Computed values

At the DD-PBE0 on HSE06 geometries level, N on Si's site in diamond cubic Si [Fd-3m] (charge 0, spin 1/2, about C3v symmetry, nucleus: Si with 3 Si at 2.32 Å, with the most spin) (remark: the isotropic part lacks core polarization) shows an isotropic ²⁹Si hyperfine coupling a of -186 MHz and an axial ²⁹Si hyperfine coupling b (A∥ = a + 2b) of -55.7 MHz.

At the r2SCAN level, β-phase Ga2O3 (C2/m) at a doping level of 1.6×10²¹ cm⁻³ (Y substituting for 4.17% of the Ga atoms) (periodic array of neutral dopants, site beside 6 O, at the undoped r2SCAN lattice, a competing form, moved to the site beside 4 O, site symmetry m) (remark: not checked against measurements) shows an energy relative to the preferred form with site symmetry m of 0.92 eV, a mean nearest-neighbor distance of Y of 2.069 Å, a shortest nearest-neighbor distance of Y of 2.044 Å, a longest nearest-neighbor distance of Y of 2.087 Å and a displacement of Y from the lattice site of 0.15 Å.

At the HSE06 on r2SCAN+rVV10 geometries level, a Pca2_1 ZrO2 (011) slab in vacuum (8 cation layers) (polar direction c, 38 Å² surface cell with 2 F⁻ attached to the positive face and 2 O exchanged for F on the negative face) (remark: not checked against measurements; it may have no barrier to the lower form; only metastable; the k-mesh can miss a band edge) shows an ionisation energy (polarization's positive face) of 6.89 eV, an ionisation energy (polarization's negative face) of 6.52 eV, an electron affinity (polarization's positive face) of 2.06 eV, an electron affinity (polarization's negative face) of 1.70 eV and a calculated band gap (counting any surface states) of 4.83 eV.

At the transition-state theory on rev-vdW-DF2//r2SCAN+rVV10 level, the reaction [C6H17N2Si]* + Hf(NMe2)4 → NMe2* + [C6H17N2Si]Hf(NMe2)3* (Hf(NMe2)4 = tetrakis(dimethylamido)hafnium) at a full inhibitor layer of bis(dimethylamino)dimethylsilane (bound by SiMe2(NMe2)2 → SiC6H17N2* + ½ H2; 0.7 per nm²) on bare Co(0001) (1.47 nm² cell, gas at 10 Pa) (remark: not checked against measurements; from a constrained structure, not a true saddle; the final products' energy is unknown; with estimated vibrations) shows a log10 of the net rate per site in s⁻¹, ignoring competing reactions (150 °C) of -19.7, a log10 of the net rate per site in s⁻¹, ignoring competing reactions (250 °C) of -16.9 and a log10 of the net rate per site in s⁻¹, ignoring competing reactions (350 °C) of -15.0.

According to BEEF-vdW on rev-vdW-DF2 geometries, an ordered monolayer of the alcohol C10H5F17O (R-OH → RO* + H*, R = 1H,1H,2H,2H-perfluorodecyl, H* on a surface anion) on pristine (-111) facet of monoclinic-phase HfO2 (packing density 3.44 molecules/nm², 3 per supercell) (remark: this kind of calculation missed its lab check; such changes were mostly too negative; protons moved, so the layer isn't quite the equation's product) has a change in work function on coating (the step in the vacuum level, with no band bending) of 0.18 eV.

According to r2SCAN, Ge (Fd-3m) with Ga on 0.463% of the Ge sites (2.0×10²⁰ cm⁻³) (periodic array of neutral dopants, at the undoped r2SCAN lattice, no spin-orbit coupling, conduction band edge taken at L) (remark: not checked against measurements) has a shift of the valence band edge on doping (aligned at the host's cores) of 0.030 eV, a spectral weight kept by the valence band edge of 99 %, a share of the valence band edge on Ga of 0.8 %, a shift of the conduction band edge on doping (aligned at the host's cores) of 0.019 eV, a spectral weight kept by the conduction band edge of 99 % and a share of the conduction band edge on Ga of 0.3 %.

According to rev-vdW-DF2//r2SCAN+rVV10, the etch step *AuF + *F → AuF2(g) (the Au is an adatom, and takes F from the terrace) on Au(111) with a terrace F density of 7.7 per nm² (cell area 1.16 nm²) (remark: not checked against measurements; its electronic state is in doubt; the open-shell product is less sure) has an overall barrier (largest rise from any state to a later one, desorption included) of 1.71 eV.

At the rev-vdW-DF2 level, the reaction Ru(acac)3* → Ru(CH3C(O)CHC(CH2)O)(acac)2* + H* on Ru(0001) precovered with 12.6 Si per nm² (1.59 nm² cell, acac: acetylacetonate) (remark: this method missed its lab check on clean surfaces' barriers; the layer has a lower arrangement that the search missed; the barrier may be far too high, as the path may not begin at the reactant's lowest pose; the surface itself rearranges; the layer rearranges into a lower form than its reference; the search may have missed a lower arrangement of the layer; only an estimate, as no saddle converged; it binds differently on the clean surface) shows an energy of the transition state less that on the clean surface, both relative to the gas of 2.50 eV.

According to PBEsol on rescaled r2SCAN geometries, a freestanding [111]-oriented nanowire, 1.24 nm in diameter, of Ta [Im-3m, No. 229] (19-atom repeat unit, axial transport at 300 K) (remark: not checked against measurements; functionals differ widely on its moments) has a ballistic conductance (Fermi level shifted by -0.2 eV) of 12.3 G₀, a ballistic conductance (Fermi level shifted by -0.1 eV) of 15.9 G₀, a ballistic conductance (Fermi level shifted by +0.1 eV) of 14.0 G₀ and a ballistic conductance (Fermi level shifted by +0.2 eV) of 12.0 G₀.

At the HSE06 on r2SCAN geometries level, an O atom (bonded to 1 In, 1 Ga and 1 Zn; 2.71 Å from the defect) at an O vacancy holding two H (charge 0; as two H on metals; the missing O was bonded to 3 In and 1 Zn; nearest metals In at 2.0 Å, In at 2.2 Å, In at 2.3 Å, Zn at 3.1 Å and Ga at 3.6 Å) in amorphous InGaZnO_x (In/Ga/Zn molar ratio 2/1/1) (remark: such values missed their lab check; a learned potential made the glass) shows a quadrupole coupling C_Q of ¹⁷O of 5.85 MHz.

According to r2SCAN ΔSCF on r2SCAN+rVV10 geometries, a Mo atom (in ClMo; bonded to Cl, and to 4 Mo of the surface) of reacted MoCl5 (split into ClMo (on Mo) and 4 × Cl (on Mo)) on pristine molybdenum (110) substrate (surface coverage 0.89 nm⁻²) (remark: not checked against measurements; other products may be lower; less sure for a transition metal in a compound) has a core-level Mo 3d5/2 binding-energy shift (relative to Mo bonded to 6 C in gaseous hexacarbonylmolybdenum, after adding the adsorbate-free surface's work function) of -2.85 eV, an initial-state part of the Mo 3d5/2 shift (relative to Mo bonded to 6 C in gaseous hexacarbonylmolybdenum, after adding the adsorbate-free surface's work function) of 0.20 eV and a final-state (screening) part of the Mo 3d5/2 shift (relative to Mo bonded to 6 C in gaseous hexacarbonylmolybdenum, after adding the adsorbate-free surface's work function) of -3.05 eV.

According to PW6B95-D3(BJ)//ωB97X-D3(BJ), the gas-phase reaction Hf(CH3)2Cp2 + SiCl(OSiH3)3 → Hf(CH3)Cp2Cl + Si(CH3)(OSiH3)3 (second reactant: a molecular model of a chloride; surface modeled: silica) (remark: not checked against measurements) has a reaction enthalpy at 298 K of -120.2 kJ/mol.

At the rev-vdW-DF2//r2SCAN+rVV10 level, the reaction [C2H5O]* + Ru(EtCp)2 → EtCp* + [C2H5O]Ru(EtCp) (Ru(EtCp)2 = bis(ethylcyclopentadienyl)ruthenium) at a full inhibitor layer of ethanol (bound by EtOH → C2H5O* + ½ H2; 6.7 per nm²) on clean (110) surface of tungsten (supercell area of 1.48 nm²) (remark: not checked against measurements; an inhibitor lifts off the surface, over an unknown barrier; from a constrained structure, not a true saddle) shows a transition-state energy (relative to the separated reactants) of 4.87 eV and an activation barrier (from the adsorbed state) of 5.45 eV.

At the ωB97X-D3(BJ) level, the gas-phase protolysis TiF4 + HCOOH → Ti(HCOO)F3 + HF shows a Ti-F distance (reacting bond in the first reactant) of 1.74 Å, a Ti-F Mayer bond order (reacting bond in the first reactant) of 0.98, a Hirshfeld charge on the Ti in the first reactant of 0.84 e, a H-O distance (reacting bond in the second reactant) of 0.97 Å and a H-O Mayer bond order (reacting bond in the second reactant) of 0.95.

According to r2SCAN, substitutional N on the O site in amorphous In-Ga-O (In:Ga = 1:5) (O site originally coordinated by three Ga at 1.91, 2.06 and 2.07 Å and one In at 2.33 Å) (remark: a learned potential made the glass; not checked against measurements, and a related check on crystals missed; the RPA puts such levels lower in energy; one site in one model) has a transition level below conduction band (+1/-1) of 1.43 eV.

At the PBEsol (partly with r2SCAN force constants) + T-matrix and Boltzmann transport level, a Si-on-B substitution in BN [F-43m, No. 216] (net charge +1 per defect, number density 1 x 10^20/cm^3, scattering by free charge carriers excluded) (remark: the same calculation in r2SCAN missed its lab check on dopants that give free carriers) shows a lattice thermal conductivity at 300 K (with only the defect's mass change) of 552 W/(m K).

At the LDA level, wurtzite GaN co-doped with Mg (8.33% of cation sites) and Ti (8.33% of cation sites) ((0001) film, 0% epitaxial strain, one Ga40Mg4Ti4N48 SQS supercell) (remark: not checked against measurements) shows a longitudinal sound speed along c at open circuit of 7.82 km/s.

At the ωB97X-D3(BJ) level, gaseous ZnPh2⁺ (doublet, cation of: diphenylzinc) shows a zero-point energy of 4.906 eV.

At the r2SCAN+rVV10 level, perovskite BaTiO3 with 1 Ca for Ba in 8 formula units (stress-free) (remark: not checked against measurements) shows an energy relative to 0.875 perovskite BaTiO3 + 0.125 perovskite CaTiO3 of 65 meV per formula unit.

At the r2SCAN+rVV10 level, a top Ga atom (originally bonded to 3 O) carrying 1 HCOO (the surface has 1 H on its O atoms) on bare β-Ga2O3(010) (1.37 nm² cell) (remark: the surface is metastable, as it has a lower form) shows a Bader charge of the Ga atom of 1.96 e, a total Bader charge of the ligands of -0.67 e, an outward displacement of the Ga atom of 0.30 Å, a length of the Ga atom's shortest bond to the surface of 1.76 Å and a number of the Ga atom's remaining bonds to the surface of 3.

At the optB88-vdW//rev-vdW-DF2 level, the reaction cyclo[C(O)CCHCHCHCHCHCH]* + O* → cyclo[C(O)CCCHCHCHCHCH]* + OH* on Cu(111) (remark: not checked against measurements) shows a reaction energy (each species adsorbed separately) of 0.19 eV.

According to LAK + Boltzmann transport with a constant relaxation time, LaRh2B2C [I4/mmm, No. 139] (DFT-r2SCAN optimised crystal structure) (remark: the same calculation in r2SCAN missed its lab check on Hall coefficients for a constant mean free path) has an ordinary weak-field Hall coefficient at 295 K (negative if electron-like) (field along a) of 0.185 ×10⁻¹⁰ m³/C, an ordinary weak-field Hall coefficient at 295 K (negative if electron-like) (field along c) of 1.83 ×10⁻¹⁰ m³/C and an ordinary weak-field Hall coefficient at 295 K (negative if electron-like) (averaged over directions) of 0.734 ×10⁻¹⁰ m³/C.

At the HISS level, intact Zr–O bond near the amorphous ZrO2/amorphous SiO2 interface (2.1 Å into the amorphous ZrO2 from interface 1, total charge 0, reaction: Zr-O + H2 → Zr-H + H-O) (remark: one path at one site in one model; not checked against measurements) shows an energy of the initial state relative to the neutral site alone and H2 in the gas of 0.06 eV, an energy of the transition state relative to the neutral site alone and H2 in the gas of 2.31 eV and an energy of the final state relative to the neutral site alone and H2 in the gas of 1.94 eV.

According to PBE0-D3(BJ)//ωB97X-D3(BJ), dissociative ionization of gaseous AlH(NH2)2 to AlH(NH2)⁺ + NH2 + 2e⁻ by electron impact (remark: not checked against measurements) has a thermochemical threshold energy at 0 K of 11.34 eV.